{"compound": "amorphous HfO2 with 6.7×10¹⁴ OH/cm²", "system": "tetrakis(dimethylamido)hafnium adsorbed on a full inhibitor layer of (diethylamino)trimethylsilane (bound by SiMe3(NEt2) + H* → SiC3H9* + C4H11N; 2.5 per nm²), 1.19 nm² cell", "method": "transition-state theory on r²SCAN+rVV10", "remark": "not checked against measurements; one patch of a glass that a learned potential made; with estimated vibrations", "Arrhenius E_des for intact molecular desorption at 250 °C [eV]": 0.77, "log10 of the prefactor of molecular desorption in s⁻¹ at 250 °C": 19.1, "log10 of the rate constant for non-dissociative desorption in s⁻¹ at 150 °C": 9.9, "log10 of the rate constant for non-dissociative desorption in s⁻¹ at 250 °C": 11.7, "log10 of the rate constant for non-dissociative desorption in s⁻¹ at 350 °C": 12.9}
{"compound": "reaction GaCl3(PH3)(g) + e⁻ → GaCl2(PH3)(g) + Cl⁻(g)", "method": "r²SCAN-D4//ωB97X-D3(BJ)", "remark": "not checked against measurements", "thermochemical onset at 0 K [eV]": 0.70}
{"compound": "interstitial H in amorphous In-Ga-Zn oxide (In:Ga:Zn = 1:3:6)", "system": "charge 0, with H bonded to Zn at 1.79 Å, and 2.39 Å from the nearest O", "method": "DFT (r2SCAN)", "remark": "a learned potential made the glass", "H Bader charge [e]": -0.05}
{"compound": "Co impurity at the (10-12) symmetric tilt boundary with [1-210] tilt axis in hexagonal close-packed Ru", "system": "substituting on the most open Ru site, one solute atom per 0.69 nm²", "method": "DFT (r2SCAN)", "remark": "this method missed its lab check", "solute segregation energy, referenced to a substitutional site in bulk Ru (negative values favour segregation) [eV]": 0.09}
{"compound": "atomic Cl adsorbed on bare Ta(110)", "system": "coverage 0.81 per nm²", "method": "vdW-DF2", "remark": "the same calculation in r2SCAN+rVV10 missed its lab check", "adsorption energy (negative if bound) [eV]": -4.22, "energy of adsorption from half an isolated Cl2 molecule [eV]": -3.08}
{"compound": "β-Ga2O3", "space_group": "C2/m", "system": "Cr on Ga's site, on the Ga site with 4 O neighbours at a mean 1.84 Å, net spin 0 μB at charge +3 and 1 μB at charge +2", "method": "HISS", "remark": "the host also self-traps holes; such values missed their lab check", "vertical photoionisation energy for hole release from charge state +3 [eV]": 1.79}
{"compound": "appearance of Br⁺ from gaseous SiHClBrI under electron impact (co-products: SiHClI + 2 e⁻)", "method": "PBE0-D3(BJ)//ωB97X-D3(BJ)", "remark": "not checked against measurements", "thermochemical onset at 0 K [eV]": 15.53}
{"compound": "amorphous InGaZnO_x (In/Ga/Zn molar ratio 1/1/2)", "system": "defect-free, quenched sample 2", "method": "r²SCAN ΔSCF", "remark": "such values missed their lab check; a learned potential made the glass", "shift of the mean ΔBE (O 1s − In 3d) from its value in crystalline In2O3 [eV]": 0.18, "shift in the mean binding-energy separation (O 1s minus Ga 2p) with respect to crystalline β-Ga2O3 [eV]": -0.25, "shift of the mean ΔBE (O 1s − Zn 2p) from its value in crystalline ZnO [eV]": -0.33}